[HSE06] wurtzite AlN (P63mc), Hf on Al's site next to Zn on Al's site, charge +1, spin 1/2, about Cs symmetry, nucleus: Al with 4 N at 1.87 to 1.90 Å, 1.9 Å from the atom with the most spin, mean of 2 alike (remark: the isotropic part lacks core polarization): isotropic ²⁷Al hyperfine coupling a = -23.9 MHz, axial ²⁷Al hyperfine coupling b (A∥ = a + 2b) = 0.99 MHz